Calculated properties

With r2SCAN+rVV10, we obtain for CsK2Au3As2 [R-3m, No. 166] a magnitude of the K quadrupole coupling constant of 1.15 MHz, a highest K NQR frequency of 0.575 MHz, an electric field gradient V_zz at As of 0.97 ×10²¹ V/m², an EFG asymmetry (As) of 0.00, a magnitude of the As quadrupole coupling constant of 7.31 MHz and a highest As NQR frequency of 3.66 MHz.